PBEsol (partly with r²SCAN force constants) + T-matrix and Boltzmann transport run on β-Si3N4 (space group P63/m), B on Si's site, charge -1, no free-carrier scattering, 1e20 defects/cm³, averaged over directions (remark: the same calculation in r2SCAN missed its lab check on dopants that give free carriers; the defect's scattering is probably a little low; this method makes the pure crystal's conductivity far too high) finished: increase in thermal resistivity at room temperature = 1.2 m K/kW
r²SCAN+rVV10 run on H-covered GaN(0001) surface, reaction NH2(g) + H* → NH3(g) (abstraction by a radical) at a surface Ga atom, 0.75 ML H coverage, 1.05 nm² surface cell (remark: not checked against measurements) finished: E_ads of the unreacted molecule (negative = bound) = -1.78 eV, reaction energy after desorption of the gaseous product, relative to the separated reactants = -1.24 eV, reaction energy ΔE, separated reactants → adsorbed products (before desorption) = -3.21 eV, desorption energy E_des (gaseous product) = 1.97 eV
GGA-PBEsol run on Ni2Si (space group #62), point defect W_Ni, Ni site, Wyckoff 4c, nearest neighbor Si, d_NN = 2.29 Å (remark: not checked against measurements) finished: E_f − E_f,min for W sites, Ni-rich limit bounded by zero native defect formation energy = 0.85 eV, E_f − E_f,min for W sites, Si-rich limit bounded by zero native defect formation energy = 0.50 eV, formation energy relative to the most stable W site, at the midpoint of the chemical potential range = 0.50 eV
r²SCAN+rVV10 run on a free-standing (-111) film of 8 cation layers cut from monoclinic (P21/c) ZrO2, with 4 × (O replaced by 2 F) on each face per 44 Å² cell (remark: not checked against measurements) finished: average bond distance of surface fluorine coordinated by 1 cation = 1.89 Å, mean Bader charge on surface fluorine atoms coordinated to 1 cation = -0.65 e, ⟨M–F⟩ bond length of 2-coordinated surface F atoms = 2.15 Å, average q_Bader of surface F bound to 2 cations = -0.74 e, ⟨M–F⟩ bond length of 3-coordinated surface F atoms = 2.28 Å, average q_Bader of surface F bound to 3 cations = -0.78 e